First-principles data

When Ba2RuSnO6 (P4/mmm) is calculated with PBE, the calculated density is 7.063 g/cm^3, the average nearest-neighbor distance is 2.207 Å, the unit-cell parameter a is 4.083 Å, the c is 8.326 Å and the mean distance d_avg of the 12 nearest atoms from the Ba site is 2.906 Å.

When La2Sb (I4/mmm) is calculated with PBEsol, the calculated density is 7.048 g/cm^3, the average nearest-neighbor distance is 3.277 Å, the unit-cell parameter a is 4.572 Å, the c is 18.01 Å and the average first-shell bond length around the La site is 3.555 Å. When it is measured, the density is 6.87 g/cm³ (298 K, X-ray density) and a = 4.626, c = 18.06 Å (powder, 298 K, X-ray diffraction).

We ran r2SCAN on HfZr3S8 (C222) and found that its calculated density is 4.104 g/cm^3, its average nearest-neighbor distance is 2.530 Å, its unit-cell parameter a is 7.163 Å, its lattice parameter b is 11.18 Å, its c is 7.163 Å and its mean distance d_avg of the 3 nearest atoms from the S site is 2.542 Å.

When B2 IrAl (Pm-3m) is calculated with PBE, the calculated density is 13.24 g/cm^3, the average nearest-neighbor distance is 2.614 Å, the unit-cell parameter a is 3.018 Å and the mean distance d_avg of the 8 nearest atoms from the Ir site is 2.614 Å. In the lab, it shows a density of 13.709 g/cm³ (X-ray) and a = 2.988 Å (B2, Ir-rich, nominal 49 at.% Al, ingot alloy, XRD).

We ran PBE+D3(BJ) on calcium dichloride (R-3m) and found that its calculated density is 2.261 g/cm^3, its average nearest-neighbor distance is 2.747 Å, its unit-cell parameter a is 4.114 Å, its c is 16.68 Å and its mean distance d_avg of the 6 nearest atoms from the Ca site is 2.747 Å. Experimentally, CaCl2 (hydrophilite, Pnnm) has a density of 2.15 g/cm³.

When L12 NbCo3 (Pm-3m) ((001)-plane biaxial strain: -3%) is calculated with PBE, the calculated density is 9.671 g/cm^3, the average nearest-neighbor distance is 2.490 Å, the shortest Co nearest-neighbour distance is 2.490 Å, the largest Co–ligand distance in the first coordination shell is 2.567 Å and the perpendicular strain ε_⊥ along the (001) normal is 2.925 %.

When Sr2ZrNbO6 (P4/mmm) is calculated with PBE, the calculated density is 5.417 g/cm^3, the average nearest-neighbor distance is 2.210 Å, the unit-cell parameter a is 5.823 Å, the c is 4.116 Å and the mean distance d_avg of the 6 nearest atoms from the Nb site is 2.033 Å.

We ran PBEsol on gallia (R-3) and found that its calculated density is 6.104 g/cm^3, its average nearest-neighbor distance is 1.918 Å, its unit-cell parameter a is 5.040 Å, its c is 13.91 Å and its mean distance d_avg of the 6 nearest atoms from the Ga site is 2.014 Å. In the lab, Ga2O3 (alpha, R-3c) shows a density of 6.44 g/cm³.

We ran PBE on PbSrTi2O6 (Pmm2) and found that its calculated density is 5.811 g/cm^3, its average nearest-neighbor distance is 1.992 Å, its unit-cell parameter a is 3.813 Å, its lattice parameter b is 7.667 Å, its c is 4.757 Å and its mean distance d_avg of the 12 nearest atoms from the Pb site is 2.948 Å.

We ran PBE on Ta2VSi6 (C222) and found that its calculated density is 7.573 g/cm^3, its average nearest-neighbor distance is 2.537 Å, its unit-cell parameter a is 4.718 Å, its lattice parameter b is 8.271 Å, its c is 6.533 Å and its mean distance d_avg of the 10 nearest atoms from the V site is 2.658 Å.

When YIn2N3 (P-3m1) is calculated with PBEsol, the calculated density is 7.603 g/cm^3, the average nearest-neighbor distance is 2.357 Å, the unit-cell parameter a is 3.369 Å, the c is 8.011 Å and the mean distance d_avg of the 6 nearest atoms from the In site is 2.356 Å.

We ran PBEsol on PdFe3 (Cmmm) and found that its calculated density is 9.194 g/cm^3, its average nearest-neighbor distance is 2.588 Å, its unit-cell parameter a is 5.179 Å, its lattice parameter b is 7.383 Å, its c is 2.588 Å and its mean distance d_avg of the 12 nearest atoms from the Fe site is 2.596 Å.